With a collision-limit estimate on ωB97M-V//PBE0-D3(BJ), we obtain for the gas-phase reaction Si(allyl)Cl3 → SiCl3 + allyl (remark: not checked against measurements) an upper bound on log10(k∞/s⁻¹) at 200 °C of -17.4, an upper bound on log10(k∞/s⁻¹) at 300 °C of -11.0 and an upper bound on log10(k∞/s⁻¹) at 400 °C of -6.6.
With r2SCAN with half a core hole, we obtain for an O atom (neighbours Ga at 1.84 Å (which has 4 O), Ga at 1.84 Å (4 O), Zn at 2.03 Å (4 O); 3.77 Å from the defect) at an O vacancy (charge 0; the missing O was bonded to 1 In and 2 Ga; nearest metals Ga at 1.9 Å, In at 2.2 Å, Ga at 3.0 Å, In at 3.0 Å and Zn at 3.5 Å) in amorphous-phase InGaZnO4 (broadening of 1 eV, energy axis shifted so the ZnO peak matches experiment) (remark: such values missed their lab check; a learned potential made the glass; includes a lasting rearrangement of the glass) an oxygen K-edge photoabsorption onset (defined by σ reaching 0.25 Mb) of 532.81 eV, a centroid energy of the O K-edge absorption spectrum between 528 and 548 eV of 539.16 eV, a photon energy of the 1st of 3 absorption maxima at the oxygen K edge of 537.1 eV, an E_peak (O K-edge XAS, 2nd of 3 peaks) of 540.8 eV and an O K-edge absorption peak energy (3rd of 3 peaks) of 544.4 eV.